First-principles data

Compound & Space group & Method & Static powder SHG coefficient [pm/V] & Static-limit second-order nonlinear coefficient d for identical polarisations at the optimum orientation [pm/V] \\
\hline
K3Ta3V2O14 & P31m & r²SCAN, static, by perturbation theory & 9.26 & 12.09 \\
Zn3SeS2 & R3m & r²SCAN, static, by perturbation theory & 7.69 & 14.89 \\
SnB$_2$O$_3$F$_2$ & No. 157 & r²SCAN, static, by perturbation theory & 1.22 & 1.72 \\
NbMoO5(OH) & P21 & r²SCAN, static, by perturbation theory & 8.30 & 13.19 \\
Si2B3O4N3 & P1 & r²SCAN, static, by perturbation theory & 2.97 & 5.61 \\
PbCO$_3$ & No. 160 & r²SCAN, static, by perturbation theory & 5.57 & 8.12 \\